Calculated properties

formula & symmetry & system & method & remark & surface energy per unit area [J/m^2] \\
\hline
Ca$_3$NCl$_3$ & I4$_1$32, #214 & (110) surface & r²SCAN & - & 0.36 \\
CuBa$_4$ & Cmce, #64 & (111) surface & r²SCAN+rVV10 & perhaps lowered by a distortion & 0.40 \\
Bi$_2$Rb$_3$I$_6$Cl$_3$ & P$\bar{3}$m1, #164 & (10$\bar{1}$3) surface & r²SCAN+rVV10 & - & 0.17 \\
PdCa$_2$Ge$_3$ & P6/mmm, #191 & (10$\bar{1}$1) surface & r²SCAN & - & 0.99 \\
ZrTl$_2$Te$_3$ & P2$_1$/m, #11 & (10$\bar{2}$) surface & r²SCAN+rVV10 & - & 0.29 \\
scheelite-type ReAgO$_4$ & - & (112) surface & r²SCAN & - & 0.25 \\
Sc$_3$AsTe$_2$ & R$\bar{3}$m, #166 & (01$\bar{1}$8) surface & r²SCAN+rVV10 & - & 0.95 \\
CoSi$_3$P$_3$ & P2$_1$, #4 & (100) surface, non-spin-polarized & r²SCAN & may be polar & 1.41 \\
Fe$_4$Mn$_2$BaO$_{11}$ & Cc, #9 & (023) surface & r²SCAN+U & may be polar & 1.35 \\
Ni$_4$ZrGe$_2$ & P4$_2$/mnm, #136 & (210) surface, non-spin-polarized & r²SCAN & - & 1.91 \\
Ba$_4$O$_3$ & R$\bar{3}$m, #166 & (01$\bar{1}$8) surface & r²SCAN & - & 0.32 \\
Ga$_2$Mo & Fddd, #70 & (111) surface & r²SCAN & - & 1.54 \\
Mo$_2$ThGe$_2$C & P4/mmm, #123 & (102) surface & r²SCAN+rVV10 & - & 1.92 \\
Ru$_4$Fe$_2$Y$_3$ & P$\bar{1}$, #2 & (11$\bar{1}$) surface & r²SCAN+rVV10 & - & 2.14 \\
Ga$_3$ZnTi$_4$ & Fmmm, #69 & (111) surface & r²SCAN & - & 2.01 \\
ZnRh$_3$Sm$_2$ & R$\bar{3}$m, #166 & (0001) surface & r²SCAN & - & 1.73 \\
CuSn2As3 & Cc & (13-1) surface & r²SCAN+rVV10 & - & 0.76 \\
Sc4AgAlSi4 & P4/m & (130) surface & r²SCAN & - & 1.40 \\
VNi2Ir & P4/mmm & (001) surface, no spin & PBEsol & - & 2.99 \\
K$_3$As$_2$Te$_4$ & P2$_1$/c, #14 & (10$\bar{1}$) surface & r²SCAN & - & 0.18 \\
Sn$_{16}$Be$_{15}$MnP$_{32}$ & P$\bar{4}$, #81 & (211) surface & r²SCAN & may be polar & 1.03 \\
BiRbS$_2$ & R$\bar{3}$m, #166 & (10$\bar{1}$4) surface & r²SCAN+rVV10 & - & 0.32 \\
Sc6MoO12 & R-3 & (21-31) surface & r²SCAN & - & 1.02 \\
V$_3$TiC$_2$As$_2$ & P3m1, #156 & (01$\bar{1}$1) surface & PBEsol & - & 2.08 \\
OsIn$_{31}$Te$_{16}$S$_{32}$ & Cm, #8 & (110) surface & r²SCAN+rVV10 & may be polar & 0.51 \\
GaCd$_2$LiS$_4$ & I$\bar{4}$2m, #121 & (001) surface & r²SCAN+rVV10 & - & 0.78 \\
W$_2$CsO$_6$ & Fd$\bar{3}$m, #227 & (110) surface & r²SCAN & - & 0.69 \\
Ga$_3$CuHf$_3$ & C2/m, #12 & (001) surface & r²SCAN & - & 1.81 \\
PdNiGe$_2$ & Pmc2$_1$, #26 & (110) surface, non-spin-polarized & r²SCAN & - & 1.13 \\
Sn$_2$IrCa & Cmcm, #63 & (041) surface & r²SCAN & - & 0.87 \\
GeSi$_2$As$_3$ & Cm, #8 & (10$\bar{2}$) surface & r²SCAN+D4 & - & 0.63 \\
Ni$_6$CaSi$_4$ & P$\bar{6}$m2, #187 & (20$\bar{2}$1) surface, non-spin-polarized & r²SCAN & - & 1.53 \\